Computed values

According to r2SCAN, titanium monoaluminide (space group P4/mmm) (L1_0, shear on (001) along [100] with the remaining stress components relaxed to zero) (remark: run without spin, though a magnetic state lies lower at the highest stress) has a minimum phonon frequency over q-points commensurate with a small supercell at a shear strain of 14% (excluding acoustic modes at Γ, imaginary given as negative) of 1.30 THz and a minimum phonon frequency over q-points commensurate with a small supercell at a shear strain of 17.5% (excluding acoustic modes at Γ, imaginary given as negative) of 0.81 THz. At the HSE06 level, Ge on Al's site next to Hf on Al's site in α-Al2O3 (space group R-3c) (charge +1, spin 1/2, about C3 symmetry, nucleus: O with 4 Al at 1.86 to 1.98 Å, 4.91 Å from the atom with the most spin, mean of 3 alike) (remark: this charge is never the stable one) shows an isotropic ¹⁷O HFCC of -3.63 MHz, an anisotropic ¹⁷O hyperfine coupling constant b (A∥ = a + 2b) of -0.84 MHz, an e²qQ/h for ¹⁷O of 2.88 MHz, a quadrupole asymmetry parameter of 0.43, a net spin within the atom's Voronoi cell of 0.005 electrons and an integrated p spin density inside the atomic PAW sphere of 0.003 electrons. According to rev-vdW-DF2, the band of the Si-H stretch of SiH bonded to three Mo (2 modes per cell) at the reacting site after the step Si2H6 → SiH3* + SiH3* on bare Mo(110) (1.1 nm² cell) (remark: the product may have lower forms) has a mean internuclear distance r of the bonds taking part in the stretch of 1.497 Å. At the r2SCAN level, an In atom (bonded to 6 O; 3.65 Å from the defect) at an O vacancy with one H 3.4 Å away (charge -1; as H on metal; the missing O was bonded to 3 In and 1 Zn; the metals nearest to the vacant site are Ga at 1.6 Å, In at 1.7 Å, In at 2.4 Å, Zn at 3.0 Å and In at 3.6 Å) in amorphous In-Ga-Zn oxide (In:Ga:Zn = 2:1:1) (remark: not checked against measurements; a learned potential made the glass; metals trap two of the electrons, and in HSE06 such forms are almost never as stable as charge +1; without the cell's charged background, about 0.2 eV higher per unit of positive charge; with the core hole its sign may differ) shows an initial-state ΔBE(In 1s) vs. the In mean in the defect-free film of 0.51 eV and an initial-state In 1s core-level binding energy shift relative to the same atom in the defect-free structure of 0.17 eV. At the r2SCAN+rVV10 level, (Y, P) co-doped TiO2 in the α-PbO2 structure (1 Y and 1 P on Ti sites per 16 f.u.) (most stable configuration found, fully relaxed cell, P1 symmetry) (remark: not checked against measurements; the α-PbO2-type cell is partly reconstructed; the α-PbO2-type cell's phonons weren't tested) shows a mean bond distance around Y of 2.248 Å, an effective coordination number of Y of 6.1, a mean bond distance around Ti of 1.931 Å, an effective coordination number of Ti of 5.3, a mean bond distance around P of 1.556 Å and an effective coordination number of P of 4. According to optB88-vdW//rev-vdW-DF2, the decomposition of adsorbed IrCl(CO)3 to adsorbed IrCl(CO)2 and CO over the iridium (111) surface with 5.8 preadsorbed CO per square nanometer (cell cross-section 1.03 nm^2) (remark: the same calculation in rev-vdW-DF2 missed its lab check on clean surfaces' barriers; the layer rearranges into a higher form than its reference, and a lower one may exist) has an activation energy (E_a) relative to the adsorbed reactant state of 0.27 eV, an E_a,app (from the gas-phase reactant) of -2.12 eV and a ΔE_a,app (covered − clean), with gas-phase reference states of 1.09 eV. At the r2SCAN level, platinum dialuminide (space group Fm-3m) (fluorite phase, relaxed tensile test along [111], constant confining pressure of 4 GPa, σ and ε referenced to the hydrostatically compressed crystal) shows a transverse strain along [1-10] at 1% tensile strain of -0.4 %, a transverse strain along [1-10] at 2.5% tensile strain of -0.9 %, a transverse strain along [1-10] at 5% tensile strain of -1.8 %, a transverse strain along [1-10] at 7.5% tensile strain of -2.7 %, a transverse strain along [1-10] at 10% tensile strain of -3.6 % and a transverse strain along [1-10] at 12.5% tensile strain of -4.5 %. According to r2SCAN, an In atom (bonded to 5 O; 3.14 Å from the defect) at interstitial H (charge +1; as a hydroxyl; nearest metals Ga at 2.4 Å, In at 2.8 Å, Ga at 2.8 Å, Ga at 3.0 Å and In at 3.1 Å) in amorphous In-Ga-Zn oxide (In:Ga:Zn = 1:4:1) (remark: such values missed their lab check, which had only other elements; a learned potential made the glass) has a ¹¹⁵In quadrupolar coupling constant C_Q of -147 MHz and a η (EFG) of 0.60.